Simulation summary

According to HSE06, Au1 Lu1 S2 (space group #166) has a calculated band gap Eg of 2.71 eV.
At the HSE06 level, F6 Lu1 Na1 Tl2 (space group #225) shows a calculated minimum direct band gap of 5.80 eV, a crystal density of 6.85 g cm⁻³ and an E_hull (compound itself excluded from the hull) of -5 meV per atom.
At the PBE level, NbSiO4 (space group I41/amd) shows a site magnetic moment (max.) of 0.51 Bohr magnetons, a μ0M of 0.00 T and a lowest energy among non-FM spin configurations, referenced to FM of -19 meV per magnetic atom.
At the r²SCANh level, Al1 Be1 Li2 Na1 S4 (space group #5) shows a volume per atom of 19.0 Å³ per atom.
At the HSE06 level, Ag1 K2 Na1 Te2 (space group #115) shows a calculated band gap Eg of 2.07 eV.
According to r²SCAN, LaMnFeSi2 (space group I-4m2) has a formation enthalpy of -0.53 eV/atom.
At the r²SCAN level, Lu4YAc3O12 (space group Pm) shows a crystal density of 9.27 g cm⁻³, an E_hull (compound itself excluded from the hull) of 35 meV per atom and a cohesive energy of the solid of 7.06 eV/atom.
According to r²SCAN, Cl4 Te1 V3 (space group #8) has a formation enthalpy of -1.29 eV/atom.